Calculated properties

We ran HSE on Pd3Cu7 (C2/m) and found that its V/N is 13.0 Å³ per atom.